First-principles data

K₃SbO₄ (P4̄3n); TPSSh; theoretical E_g 4.03 eV
ordered MgAs₀.₅P₃.₅ (P1), [001] axis strained by -3%, remaining dimensions unchanged; HSE06; theoretical lowest direct bandgap 1.089 eV; strain energy per atom 8.287 meV per atom; uniaxial stress (tension positive) -4.468 GPa
Ir₅CoAl₄ (P4/mmm), under an applied pressure of 10 GPa; PBEsol; magnetization M 0.28 μ_B/atom
BaSnO3 (P21/m); HSE06; average distance from the Sn site to its 5 nearest neighbors 2.025 Å
Sr5Bi2OTe (P4/mmm); PET-OMat-S (machine-learned potential); volume per atom 34.1 Å³ per atom
Ta₃Zr₂CN₄ (P3m1); PBEsol; volume per atom 11.3 Å³ per atom
Nb3TeI7 (P3m1), -1.6% uniaxial strain along [11-20]; PET-OMAD-S+D3(BJ) (machine-learned potential); volume per atom 28.4 Å³ per atom
CaSn₂Te₃ (P3̄m1); r2SCAN; m_e* 0.19 m_0
V2Mn (I4/mmm); HSE06 (remark: doubtful: it includes the strain energy of another functional's geometry); ΔE_f 0.24 eV atom⁻¹
magnesium tungstate (I4₁/a); PBEsol; ε_s 21.7 [observed: MgWO4 (P2/c): static permittivity = 18 (298 K, component eps11, 5-500 kHz)]
HfCo₂Ga (Pm3̄m); r2SCAN; density of states within about 0.4 eV of the Fermi energy 0.381 states/eV per atom; spin polarisation of the electronic states near the Fermi level 27.69 %; largest local magnetic moment (spin contribution) 0.898 μB
CoTeO (P4/nmm); OFR2; density of states within about 0.4 eV of the Fermi energy 0.569 states/eV per atom
Cs2NaLi2Br5 (P1), +3% uniaxial strain along [100], other dimensions held; PBEsol; theoretical E_g 4.09 eV
MgB2Se4 (I4/m); SevenNet-l3i5 (machine-learned potential); elastic tensor component C44 15.76 GPa; VRH Poisson's ratio 0.148; speed of sound (longitudinal, polycrystalline) 3.341 km/s; polycrystalline shear wave velocity 2.148 km/s; elastic Debye temperature θ_D 252.6 K
AuScO₂ (R3̄m), in the unit cell of AgScO₂; r2SCAN; elastic tensor component C13 103.7 GPa; elastic tensor component C33 370.7 GPa; elastic tensor component C44 22.33 GPa; VRH Poisson's ratio 0.352; speed of sound (longitudinal, polycrystalline) 5.070 km/s; polycrystalline shear wave velocity 2.424 km/s
ordered GaP₀.₅Sb₀.₅ (P3m1); PBEsol; bulk modulus B_0 63 GPa
gadolinium cuprate (I4/mmm), -2.4% axial strain in the [100] direction; OFR2; magnetization M 2.00 μ_B/atom
ScTi3N4 (P63/mmc); r2SCAN (remark: without LO-TO splitting); top zone-centre optical mode 633 1/cm
tricobalt nitride (P6₃22), (112̄0) plane strained biaxially by -0.5%; PBEsol; perpendicular strain ε_⊥ along the (112̄0) normal 0.503 %
FePdS₂ (P6̄m2), -1% axial strain in the [0001] direction; PBEsol (remark: doubtful); magnetization M 0.23 μ_B/atom
PdCuSbSeS (Cmc2₁); SevenNet-0 (machine-learned potential); lowest optical phonon frequency at Γ (imaginary shown as negative) 41.23 1/cm
TiFe₄In (F4̄3m); r2SCAN (remark: doubtful); volume per atom 13.8 Å³ per atom
SnMo₂Se₈ (P3̄m1); r2SCAN+D3(BJ); volume per atom 28.2 Å³ per atom
MgGa₆Al (P4/mmm); r2SCAN+rVV10; density of states within about 0.2 eV of the Fermi energy 0.347 states/eV per atom
CrAs₂Se₆ (R3), (0001) plane strained biaxially by +0.8%; PBEsol+DMFT; theoretical E_g 0.00 eV
Ni3Cu7 (C2/m); BEEF-vdW (remark: doubtful: it includes the strain energy of another functional's geometry); ΔE_f 0.04 eV atom⁻¹
CsCl₃ (R3̄m); PBEsol; elastic tensor component C11 10.05 GPa; elastic tensor component C12 8.74 GPa; elastic tensor component C13 6.64 GPa; elastic tensor component C33 9.73 GPa; elastic tensor component C44 -0.47 GPa
VNi (I4₁/amd); SevenNet-0 (machine-learned potential); volume per atom 12.1 Å³ per atom
SrBiFeNbO₆ (R3); PET-OMat-S (machine-learned potential) (remark: doubtful: the cell is unstable against strain in DFT); bulk modulus B_0 83 GPa
Mn12Sn5 (R32), on the lattice of Mn12Ge5; PBEsol+DMFT; theoretical E_g 0.00 eV
Ag₂CuInS₄ (Aem2); HSE06 (remark: doubtful: it includes the strain energy of another functional's geometry); ΔE_f -0.18 eV atom⁻¹
CaNi2Sb2 (I4/mmm); PBEsol+DMFT; maximum PM-phase persistent d-shell moment 0.047 μB; maximum instantaneous local moment of a d shell 0.914 μB; mass enhancement factor 1.217